Compound  Space group  Case  Method  Remark  Electron work function [eV]  experiment
TiPd  -  thin (100)-oriented layer, thickness: approx. 11 Å  GGA-PBEsol  -  4.25  -
Au3Ge2 (010) surface  #2  10.5 Å slab  GGA-PBEsol  -  4.62  -
Ta4W3Mo4 (110) surface  #12  13.3 Å slab  r²SCAN  -  4.53  -
TaNi4Ga (100) surface  #12  8.5 Å slab  vdW-DF3-opt1  -  4.90  -
LaZn2GaAl  -  thin (100)-oriented layer, film thickness ca. 10 Å, Miller indices {100} in the underlying tetragonal lattice, Sn substitution at the outermost Al positions  GGA-PBEsol  -  3.95  -
BaCa3Pd (100) surface  #107  11.4 Å slab  GGA-PBEsol  -  2.63  -
WIr3Co2  -  thin (110)-oriented layer, with a thickness of about 8 Å, orientation given in the ordered crystal's own axes  HISS  doubtful: the run may have ended in a false, metastable or unconverged electronic or spin state  4.76  -
V2Se3  #12  freestanding sheet, 2 monolayers  rVV10  -  5.15  -
Y8Al  I4/mmm  (110) surface, 22.1 Å film  rMS-RPBEl  -  2.85  -
TiTaMo4 (010) surface  #65  14.3 Å slab  GGA-PBEsol  -  4.08  -
BaGa (11-20) surface  #194  11.2 Å slab  HSEsol  -  2.62  -
Sc2Ru3Al (010) surface  #65  19.7 Å slab  r²SCAN  -  4.26  -
Au3Cu2In (010) surface  #65  6.5 Å slab  WC  -  4.54  -
PtCoGe  -  thin (010)-oriented layer, with a thickness of about 9 Å, orientation given in the ordered crystal's own axes  r²SCAN  -  5.00  -
Ru2Co2NiSi10 (110) surface  #12  9.1 Å slab  r²SCAN  -  4.89  -
Li8Pb3 (110) surface  #12  8.1 Å slab  OFR2  -  3.71  -
LuPb2  I4/mmm  (101) surface, 7.3 Å film  r²SCAN  -  3.51  -
FeRh2Al3 (110) surface  #123  4.1 Å slab  r²SCAN  -  4.66  -
ordered PtGe0.5Si0.5 (100) surface  #26  9.1 Å slab  HSE  -  4.89  -
MgLaPd  P-62m  (10-10) surface, 6.6 Å film  HSE  -  2.70  -
Co2NiAl4 (11-20) surface  #160  4.1 Å slab  GGA-PBEsol  -  4.19  -
TiTaAl  -  thin (10-10)-oriented layer, roughly 8 Å in thickness, outermost Al sites occupied by Cd  HSE  -  3.78  -
Sc2ZnGa  -  thin (110)-oriented layer, roughly 9 Å in thickness, outermost Ga sites occupied by Au  r²SCAN  -  3.83  -
Hf4InC2Sb  P-6m2  (11-20) surface, 6.7 Å film  HSEsol  -  3.68  -
4H hexagonal elemental silver (10-11) surface  -  9.0 Å slab  HSE  doubtful  4.25  Ag (Fm-3m): work function = 4.7 eV (clean surface)
AgCu (001) surface  #65  12.4 Å slab  TASK  -  3.60  -
Fe5Pt3Pd2  P4/mmm  (110) surface, 7.6 Å film  r²SCAN  -  4.71  -
TaV2Ru (110) surface  #216  4.3 Å slab  HSE  -  4.48  -
RhIn2  Fm-3m  (110) surface, 11.1 Å film  GGA-PBEsol  -  4.33  -
RuIn3 (100) surface  #136  14.0 Å slab  vdW-DF2  -  3.97  -
Mn2Pd3Au6 (100) surface  #12  8.6 Å slab  WC  -  4.74  -
LaIr2Al2 (100) surface  #129  8.5 Å slab  r²SCAN+D3(BJ)  -  3.98  -